Computed values

spin-polarized r2SCAN+rVV10 on geometries relaxed without spin gives a shorted capacitor of tetragonal (P4mm) PbTiO3 (001) between Pd(001) electrodes (16 cation planes thick, ending in TiO2 below and PbO above, fcc Pd strained to fit the film, abrupt single-domain model, at the bottom electrode) (remark: the same calculation in r2SCAN+rVV10 missed its lab check; carriers spilled into the film in r2SCAN+rVV10, so barriers and fields reflect a pinned band edge, not the interface; includes any change in the interface's bonding) a change in the electron barrier on polarization switching (pointing away from the electrode minus toward it) of 1.25 eV.
PBE0-D3(BJ) gives the gas-phase reaction SeH(tBu) → SeH2 + Me2C=CH2 a magnitude of the transition state's imaginary frequency of 742 cm-1, a C-H distance in the transition state (breaking bond) of 1.215 Å, a Se-C distance in the transition state (breaking bond) of 2.947 Å and a Se-H distance in the transition state (forming bond) of 1.912 Å.
r2SCAN predicts that antipolar o-HfO2 (Pbca) with 12.5% Bi cation substitution compensated by 3.12% vacancies on the O sublattice (zero external stress, random alloy modelled by one Hf28Bi4O62 SQS) (remark: not checked against measurements) has an energy relative to the polar Pca21 phase of 4.6 meV per formula unit.
r2SCAN-D4/SMD//B3LYP-D4 gives the reaction in which NH2O⁻ cleaves the B–O bond of the borosilicate glass model fragment B(OH)2-OSi(OH)3 in an aqueous medium (with 3 extra explicit water molecules and 1 M etchant, via an associative route) (remark: this method missed its lab check; the change with temperature is unreliable) a log10 of the Eyring rate per bond in s⁻¹ (80 °C, 1 mol/L of etchant) of 6.4.
rev-vdW-DF2 predicts that CH2NH2* on Co/Si-terminated CoSi(100) has a net Bader charge on the adsorbate of -0.49 e, a work function change on adsorption (one adsorbate per 1.17 nm²) of -0.73 eV and a highest harmonic wavenumber of the adsorbate of 3411 cm-1.
ωB97M(2)//PBE0-D3(BJ) gives the gas-phase reaction In(NiPr2)3 → InH(NiPr2)2 + iPrN=CMe2 (remark: not checked against measurements) an activation enthalpy at 298 K (one step) of 130.3 kJ/mol.
ωB97M-V//ωB97X-D3(BJ) predicts that dissociative electron capture by gaseous IrO(OH) to form the IrO⁻ anion and neutral OH (remark: not checked against measurements) has a thermochemical threshold energy at 0 K of 2.49 eV.
r2SCAN+rVV10 predicts that cation-codoped polar orthorhombic ZrO2 containing Ca (3.12% of cation sites) and Nb (6.25% of cation sites) (zero external stress, random alloy modelled by one Zr29Nb2CaO64 SQS) has an effective coordination number of O of 3.3 and a mean bond length of O of 2.137 Å.
r2SCAN ΔSCF on r2SCAN+rVV10 geometries predicts that a C atom (in C2H5Cl2HfO2; bonded to 2 H, O and C; one of 2 alike) of the adsorbed product of the step O-HfCl3* + glycol → O-HfCl2(OCH2CH2OH)* + HCl (earlier: HfCl4 binds at O-H and loses Cl as HCl) on α-cristobalite SiO2(101) surface with 4.9 single silanol groups per nm² (coverage 0.61 × 10¹⁴ cm⁻²) (remark: its lab check passed, but had no case like this; the product may have lower forms) has a core-level C 1s binding energy (from the vacuum level of the adsorbate-free surface, calibrated to one measured line) of 292.56 eV.
r2SCAN predicts that wurtzite AlN with B on 16.7% of the cation sites ((0001) film at -1% biaxial strain, one quasi-random Al40B8N48 cell, uniform polarization reversal through the layered hexagonal structure) has a spontaneous polarization (half the charge switched along c) of 147.4 μC/cm².
transition-state theory on HSE06-D3(BJ)//r2SCAN+rVV10 gives (cyclopentadienyl)tris(dimethylamido)hafnium adsorbed on a full inhibitor layer of (dimethylamino)trimethylsilane (bound by SiMe3(NMe2) + H* → SiC3H9* + C2H7N; 2.5 per nm²), less one molecule per cell, on OH-terminated amorphous HfO2 (6.7 OH nm⁻²) (A = 1.19 nm² per cell) (remark: not checked against measurements; one patch of a glass that a learned potential made; with estimated vibrations) a Arrhenius activation energy of molecular desorption (250 °C) of 1.20 eV, a log10 of the rate constant of molecular desorption in s⁻¹ (150 °C) of 4.8, a log10 of the rate constant of molecular desorption in s⁻¹ (250 °C) of 7.5 and a log10 of the rate constant of molecular desorption in s⁻¹ (350 °C) of 9.4.
PBEsol predicts that Mo_4 on TiN(111) with the next N plane completely substituted by NH groups (no chemical reaction with the support) (remark: the same calculation in r2SCAN+rVV10 missed its lab check; rests on an intact structure that is metastable against reacting with the surface; an idealized termination; the flat form isn't level) has an energy of the heaped or upright form less the flat-lying form of -3.64 eV.